Simulation summary

* SrInAgSSe2 in Cmcm, no. 63: SevenNet-0 (machine-learned potential) incompressibility 42 GPa